With r2SCAN, we obtain for K3Ga3As4O12 [I-43d] a formation energy from the elements of -1.8 eV/atom.
Calculations on KTi3Sn2Sb3 [P6/mmm, #191] with r2SCAN+rVV10 yield a formation energy from the elements of -0.4 eV/atom.